Calculated properties

We ran r2SCAN+rVV10 on GeCl4 adsorbed on Si(100)-(2×1), with one OH and one H on each dimer, and every OH on the same side of the row (coverage 0.85 per nm², intact) (remark: not checked against measurements; the clean slab may have lower forms; at best metastable, as a reacted form is lower in r2SCAN+rVV10) and found that its binding energy to the surface (negative if bound) is -0.39 eV.

We ran RPBE-D3//r2SCAN+rVV10 on SiHCl₃ on an a-SiO₂ surface with an OH density of 4.1 nm⁻² (undissociated, 0.69 molecules/nm²) (remark: the same calculation in r2SCAN+rVV10 missed its lab check; one small patch, and a learned potential made the glass; the surface is metastable, as it has a lower form) and found that its binding energy to the surface (negative if bound) is -0.59 eV.